DFT results

| Formula | Space group | System | Functional | Remark | Result |
|---|---|---|---|---|---|
| AlSb | F-43m | - | PBEsol | - | largest normal-mode wavenumber at the simulation cell's Brillouin-zone center 335.8 cm^-1 |
| tetragonal Zr3Zn2Sn | P4/mmm | - | PET-OMAD-S (machine-learned potential) | - | largest normal-mode wavenumber at the simulation cell's Brillouin-zone center 230.1 cm^-1 |
| orthorhombic TeO2F2 | Pmm2 | at the lattice parameters of WO2F2 | r2SCAN+rVV10 | - | largest normal-mode wavenumber at the simulation cell's Brillouin-zone center 844.3 cm^-1 |
| triclinic Ge3Se4O2 | P1 | - | HSE06 | - | largest normal-mode wavenumber at the simulation cell's Brillouin-zone center 814.2 cm^-1; ΔH_mix relative to GeO2 (P3121) and GeSe2 (P3121) 81.99 meV atom⁻¹ |
| monoclinic KBaGaO3 | C2/m | - | HSE06 | - | largest normal-mode wavenumber at the simulation cell's Brillouin-zone center 725.5 cm^-1 |
| orthorhombic Cr5Mn | Cmmm | - | SevenNet-l3i5 (machine-learned potential) | - | largest normal-mode wavenumber at the simulation cell's Brillouin-zone center 356.7 cm^-1 |
| orthorhombic AlBP2 | Pmc21 | - | r2SCAN | - | largest normal-mode wavenumber at the simulation cell's Brillouin-zone center 696.4 cm^-1; ΔH_mix relative to BP (P63mc) and AlP (P63mc) 223.6 meV atom⁻¹ |
| cubic NiSnGe | F-43m | - | PBEsol | - | largest normal-mode wavenumber at the simulation cell's Brillouin-zone center 209.9 cm^-1; ΔH_mix relative to NiSn2 (Fm-3m) and NiGe2 (Fm-3m) 35.10 meV atom⁻¹ |
| cubic AuPbBi | F-43m | - | PBEsol | - | largest normal-mode wavenumber at the simulation cell's Brillouin-zone center 102.8 cm^-1 |
| monoclinic PbHgS2 | P21/m | at the lattice parameters of PbSnS2 | r2SCAN+rVV10 | - | largest normal-mode wavenumber at the simulation cell's Brillouin-zone center 251.4 cm^-1 |
| monoclinic K3Ag2AuCl6 | C2/m | - | r2SCAN | - | largest normal-mode wavenumber at the simulation cell's Brillouin-zone center 336.8 cm^-1 |
| AlB2-type chromium diboride | P6/mmm | - | MACE-MPA-0 (machine-learned potential) | - | largest normal-mode wavenumber at the simulation cell's Brillouin-zone center 923.1 cm^-1 |
| Na2MgCl4 | Cmmm | - | PBEsol | - | largest normal-mode wavenumber at the simulation cell's Brillouin-zone center 305.1 cm^-1 |
| monoclinic K2Na2ZrS3Se | Cm | - | PBEsol | - | largest normal-mode wavenumber at the simulation cell's Brillouin-zone center 379.2 cm^-1 |
| stannite-type Zn2CuInS4 | - | - | PBEsol | - | largest normal-mode wavenumber at the simulation cell's Brillouin-zone center 333.6 cm^-1 |
| MgCdIn4O8 | F-43m | - | r2SCAN | - | largest normal-mode wavenumber at the simulation cell's Brillouin-zone center 627.3 cm^-1; ΔH_mix relative to CdIn2O4 (Fd-3m) and MgIn2O4 (Fd-3m) 9.449 meV atom⁻¹ |
| InGaAsP | R3m | - | PET-OMat-S (machine-learned potential) | - | largest normal-mode wavenumber at the simulation cell's Brillouin-zone center 353.7 cm^-1; ΔH_mix relative to InGaP2 (R-3m) and InGaAs2 (R-3m) 18.32 meV atom⁻¹ |
| trigonal ordered Ba0.5Ca0.5AgP | P-3m1 | - | PET-MAD-S 1.6 (machine-learned potential) | - | largest normal-mode wavenumber at the simulation cell's Brillouin-zone center 274.8 cm^-1 |
| monoclinic Ca2PbWO6 | C2/m | - | HSE06 | - | largest normal-mode wavenumber at the simulation cell's Brillouin-zone center 810.8 cm^-1 |
| monoclinic yttrium digermanate (Y2Ge2O7) | C2/m | - | r2SCAN+D3(BJ) | - | largest normal-mode wavenumber at the simulation cell's Brillouin-zone center 968.9 cm^-1 |
| monoclinic CaCuO2 | C2/m | at the lattice parameters of CaAuO2 | PBEsol | - | largest normal-mode wavenumber at the simulation cell's Brillouin-zone center 571.0 cm^-1 |
| orthorhombic Ba4SeSH4 | Cmmm | - | r2SCAN | - | largest normal-mode wavenumber at the simulation cell's Brillouin-zone center 915.8 cm^-1; ΔH_mix relative to Ba2SeH2 (I4/mmm) and Ba2SH2 (I4/mmm) 3.532 meV atom⁻¹ |
| orthorhombic Sr2CaF6 | Immm | - | r2SCAN | - | largest normal-mode wavenumber at the simulation cell's Brillouin-zone center 351.4 cm^-1 |
| monoclinic YSbS4 | P2/m | - | rVV10 | - | largest normal-mode wavenumber at the simulation cell's Brillouin-zone center 288.6 cm^-1 |
| rhombohedral Cr2MoRu | R-3m | at the lattice parameters of Cr2MoFe | MACE-MPA-0 (machine-learned potential) | - | largest normal-mode wavenumber at the simulation cell's Brillouin-zone center 241.8 cm^-1 |
| hexagonal manganese diphosphide (MnP2) | P6/mmm | - | PET-OMat-S (machine-learned potential) | not the ground state; doubtful: it relaxed to a cell whose proportions differ from the given one's by over 8% | largest normal-mode wavenumber at the simulation cell's Brillouin-zone center 285.8 cm^-1 |
| cubic perovskite barium lead oxide | - | - | SevenNet-l3i5 (machine-learned potential) | - | largest normal-mode wavenumber at the simulation cell's Brillouin-zone center 566.3 cm^-1 |
| monoclinic Sr9PN5 | Cm | - | HSE06 | - | largest normal-mode wavenumber at the simulation cell's Brillouin-zone center 476.5 cm^-1; ΔH_mix relative to Sr3N2 (C2/m) and Sr3P2 (C2/m) 29.11 meV atom⁻¹ |
| trigonal ordered Ba0.5Sr0.5Al1.5Ga0.5O4 | P3 | - | r2SCAN+D4 | - | largest normal-mode wavenumber at the simulation cell's Brillouin-zone center 927.3 cm^-1 |
| Ba3SrAsSe2I | Pm | - | HSE06 | - | largest normal-mode wavenumber at the simulation cell's Brillouin-zone center 148.3 cm^-1; ΔH_mix relative to Ba4AsSe2I (P2/m) and Sr4AsSe2I (P2/m) 10.54 meV atom⁻¹ |
| cubic ordered Ba0.25Ca0.75O | Pm-3m | - | r2SCAN+D3(BJ)-ATM | - | largest normal-mode wavenumber at the simulation cell's Brillouin-zone center 416.0 cm^-1 |
| orthorhombic ordered In0.5Ga0.5As0.75Sb0.25 | Cmm2 | - | r2SCAN | - | largest normal-mode wavenumber at the simulation cell's Brillouin-zone center 232.0 cm^-1 |